Simulation summary

HSE predicts that tetragonal copper zirconium sulfide Cu4ZrS4 (space group I-42m) has a calculated band gap of 2.81 eV.

r²SCAN gives orthorhombic YBiGeO5 (space group Pbca) a volume of 14.1 Å³/atom.

r²SCAN predicts that Ca11Al14O32 (space group C2) has a density of 2.56 g/cm³, an energy above competing phases of 14 meV/atom and a cohesive energy of 6.18 eV/atom.

r²SCAN gives Fe6Ni5Rh (space group Cmmm) a largest atomic moment of 3.04 μB, a magnetisation of 1.81 T, a size of the spin polarisation at Fermi level of 57 % and a lead of parallel spins over the best other order of 35 meV per magnetic atom.

the study of a defect (r2SCAN, against HSE06's band edges) gives palladium on the silver site in monoclinic Ag2CdSiTeS3 (space group Cm) a defect's formation energy in mid-gap, under the growth that favours it of 0.89 eV.

r²SCAN predicts that a tetragonal scandium boride ScB4(111) slab (space group P4/mbm) has a surface energy of 1.79 J/m2.

r²SCAN predicts that 2H-LiNbSe2 (space group P63/mmc) has a density of 5.87 g/cm³ and an energy above competing phases of -28 meV/atom.

r²SCAN gives a dilute Cu dopant in hexagonal ruthenium boride Ru7B3 (space group P63mc) a heat of solution of Cu of 0.35 eV, a heat of solution of Cu at saturation of 0.35 eV, a change of volume by one atom of Cu of -1.9 Å³ and an excess of the heat at saturation over that from the element of 0.00 eV.

r²SCAN predicts that orthorhombic magnesium ruthenium oxide Mg3Ru2O7 (space group Cmc21) has a formation energy of -2.00 eV/atom.

GGA-PBEsol gives monoclinic zinc molybdenum oxide Zn3Mo2O9 (space group P21/m) a density of 4.30 g/cm³ and an energy above competing phases of 13 meV/atom.

r²SCAN gives rhombohedral Pd4In3 intermetallic (space group R-3) a formation energy of -0.56 eV/atom.

a fit to the RPA's screening (on r2SCAN's bands) gives monoclinic barium neodymium oxide Ba3Nd4O9 (space group Cc) an inverse range of the screening of 1.35 Å⁻¹.

HSE06 with spin-orbit coupling where it matters, at 300 K predicts that cubic calcium yttrium oxide CaY2O4 (space group Fd-3m) has a density-of-states mass of the electrons in HSE06 of 0.52 mₑ.

DD-r2SCANH with spin-orbit coupling predicts that cubic barium thorium oxide Ba6ThO8 (space group Fm-3m) has an excess of the least direct gap over the band gap by DD-r2SCANH of 0.00 eV.

r²SCAN predicts that the (211) surface of Hf2Ni2Pd (space group P4/mbm) (no spin) has a work function of 4.07 eV.

r²SCAN predicts that tetragonal zirconium bismuth telluride Zr3BiTe (space group P4/nmm) has a volume of 26.9 Å³/atom.